| Compound | Symmetry | System | Method | Result |
|---|---|---|---|---|
| Cd3ZnO4 | Pmn21 | (010) surface, ending in Cd2O2 over CdZnO, from the bulk band edges | DFT (r2SCAN) | E_vac − E_CBM 5.43 eV |
| rhombohedral RhInSr₃O₆ | R3̄c, rhombohedral | Sn atom occupying an In lattice site | r2SCAN with HSE06 band edges | (+/0) CTL above the VBM 2.29 eV; (+/0) CTL below the CBM 1.03 eV |